Within LDA, a (10-10) slab of Zn2Ni2NbTi (around 15 Å in thickness) is found to have a calculated electronic band gap of 0.00 eV.